DFT results

## CrPd14Ga (space group P4/mmm), neutral Cr-on-Pd antisite (site 2 of 5), 32-atom cell, from the pure elements
DFT (PBEsol) results
formation energy E_f: -0.01 eV

## CsCl2 (space group I4/mmm), H_i^{0} defect, 30-atom cell, Cl-rich
DFT (LDA) results
remark: doubtful: it includes the strain energy of another functional's geometry
formation energy E_f: 2.22 eV